Computed values

| crystal | case | theory | shortest Cr-Rh distance from the solute [Å] | Bader charge of the Cr solute [e] | Hirshfeld magnetic moment of the Cr solute [μB] | Voronoi volume of the Cr solute [Å³] |
|---|---|---|---|---|---|---|
| Cr solute atom at the Σ3 (112) symmetric tilt grain boundary about [1-10] in fcc Rh | most stable site, one solute atom per 0.71 nm² | r2SCAN | 2.64 | 1.02 | 2.51 | 13.4 |